We ran PET-OMat-S (machine-learned potential) on Ni9PbGe2 (space group P-3m1) and found that its shear sound speed (polycrystalline) is 2.655 km/s and its Debye temperature from elastic wave velocities is 384.8 K.
We ran LDA on ordered In0.8Al0.2P (space group I-4m2) and found that its shear sound speed (polycrystalline) is 2.839 km/s and its Debye temperature from elastic wave velocities is 326.7 K.
When ordered PtSe0.125S0.875 (space group P1) is calculated with PET-OMat-S (machine-learned potential), the shear sound speed (polycrystalline) is 2.122 km/s and the Debye temperature from elastic wave velocities is 271.5 K.
We ran PBEsol on FeIr8 (space group I4/mmm) and found that its shear sound speed (polycrystalline) is 3.256 km/s and its Debye temperature from elastic wave velocities is 448.7 K.
When AgZnPS3O (space group P1) is calculated with PBEsol, the shear sound speed (polycrystalline) is 2.139 km/s and the Debye temperature from elastic wave velocities is 263.3 K.
We ran PET-OMAD-S (machine-learned potential) on Pb4SnSe3TeS (space group Pm) and found that its shear sound speed (polycrystalline) is 1.484 km/s and its Debye temperature from elastic wave velocities is 161.3 K.
When Rb5KAsBi (space group P3m1) is calculated with MACE-MPA-0 (machine-learned potential), the shear sound speed (polycrystalline) is 0.995 km/s and the Debye temperature from elastic wave velocities is 92.01 K.
We ran MACE-MPA-0+D3(BJ) (machine-learned potential) on Cd2Zn6SeSTe6 (space group Cm) and found that its shear sound speed (polycrystalline) is 1.832 km/s and its Debye temperature from elastic wave velocities is 201.3 K.
When Ca2Bi2TeSe3Br2 (space group Cm) is calculated with PET-OMat-S+D3(BJ) (machine-learned potential), the shear sound speed (polycrystalline) is 1.501 km/s and the Debye temperature from elastic wave velocities is 159.3 K.
We ran r2SCAN on Co2Ag3Cu (space group P3m1) and found that its shear sound speed (polycrystalline) is 2.117 km/s and its Debye temperature from elastic wave velocities is 291.1 K.
When Al2Si2S5O (space group Cm) is calculated with r2SCAN, the shear sound speed (polycrystalline) is 4.382 km/s and the Debye temperature from elastic wave velocities is 556.8 K.
We ran MACE-MPA-0 (machine-learned potential) on Ca2LaYGa4Si2Ge2 (space group C2/m) and found that its shear sound speed (polycrystalline) is 2.842 km/s and its Debye temperature from elastic wave velocities is 332.5 K.
When W2Mo8AlNi (space group P-1) is calculated with EAM (force field), the shear sound speed (polycrystalline) is 3.072 km/s and the Debye temperature from elastic wave velocities is 408.9 K.
When Fe2Co4NiPd3 (space group P1) is calculated with EAM (force field), the shear sound speed (polycrystalline) is 2.268 km/s and the Debye temperature from elastic wave velocities is 328.1 K.
We ran PET-OMat-S (machine-learned potential) on Cs4CrSeS3 (space group Cm) and found that its shear sound speed (polycrystalline) is 1.228 km/s and its Debye temperature from elastic wave velocities is 120.3 K.
When CuGa3AsPTe2 (space group I212121) is calculated with PET-MAD-S 1.6+D3(BJ) (machine-learned potential), the shear sound speed (polycrystalline) is 2.495 km/s and the Debye temperature from elastic wave velocities is 286.9 K.
When Ta2NbGaN (space group Cmc21) is calculated with r2SCAN, the shear sound speed (polycrystalline) is 2.919 km/s and the Debye temperature from elastic wave velocities is 399.7 K.
We ran SevenNet-l3i5 (machine-learned potential) on NiPdIr4Si4 (space group C2/m) and found that its shear sound speed (polycrystalline) is 1.794 km/s and its Debye temperature from elastic wave velocities is 248.4 K.
When Sc5AgSe4S4 (space group Imm2) is calculated with PET-OMat-S (machine-learned potential), the shear sound speed (polycrystalline) is 2.199 km/s and the Debye temperature from elastic wave velocities is 256.2 K.
We ran MACE-MPA-0 (machine-learned potential) on ordered Ta1.5Nb0.5Au (space group Fmm2) (remark: doubtful: it relaxed to a cell whose proportions differ from the given one's by over 8%) and found that its shear sound speed (polycrystalline) is 1.463 km/s and its Debye temperature from elastic wave velocities is 187.2 K.
When Cd3Zn2Se3TeS (space group Cm) is calculated with Stillinger-Weber (force field), the shear sound speed (polycrystalline) is 2.350 km/s and the Debye temperature from elastic wave velocities is 263.1 K.
When CrFeCo4 (space group P-1) is calculated with MACE-MPA-0 (machine-learned potential), the shear sound speed (polycrystalline) is 3.244 km/s and the Debye temperature from elastic wave velocities is 485.8 K.
We ran PBEsol on Ni10InSn5 (space group Immm) and found that its shear sound speed (polycrystalline) is 2.120 km/s and its Debye temperature from elastic wave velocities is 296.3 K.
When Nb4Pd3Pt9 (space group Cm) is calculated with PET-OMat-S (machine-learned potential), the shear sound speed (polycrystalline) is 2.369 km/s and the Debye temperature from elastic wave velocities is 314.5 K.